Q: What does DFT (PBEsol) give for HfGeAs (space group P4/nmm)?
A: The basal-plane resistivity scaling figure of merit (ρ$_{0λ}$) is 10.66 10⁻¹⁶ Ω m², the out-of-plane (c-axis) ρλ product is 40.88 10⁻¹⁶ Ω m², the ν (Hill average) is 0.239, the longitudinal sound velocity v$_l$ (polycrystalline) is 4.796 km/s, the polycrystalline shear wave velocity is 2.807 km/s and the Θ$_D$ (elastic) is 353.4 K.

Task: estimate the r2SCAN meta-GGA result for tetragonal TaRu$_2$Si (space group P4/mmm, #123).
Answer: basal-plane resistivity scaling figure of merit (ρ$_{0λ}$) 7.068 10⁻¹⁶ Ω m² and out-of-plane (c-axis) ρλ product 17.27 10⁻¹⁶ Ω m²

Task: estimate the r2SCAN meta-GGA result for tetragonal scandium monotelluride (ScTe) (space group P4/nmm, #129).
Answer: basal-plane resistivity scaling figure of merit (ρ$_{0λ}$) 14.33 10⁻¹⁶ Ω m², out-of-plane (c-axis) ρλ product 75.33 10⁻¹⁶ Ω m² and ΔE relative to the NiAs-type structure 60.93 meV per atom

Q: What does DFT (PBEsol) give for SrScPt2Zn (space group I-4m2)?
A: The basal-plane resistivity scaling figure of merit (ρ$_{0λ}$) is 21.58 10⁻¹⁶ Ω m², the out-of-plane (c-axis) ρλ product is 15.41 10⁻¹⁶ Ω m², the ν (Hill average) is 0.359, the longitudinal sound velocity v$_l$ (polycrystalline) is 3.752 km/s, the polycrystalline shear wave velocity is 1.759 km/s and the Θ$_D$ (elastic) is 214.9 K.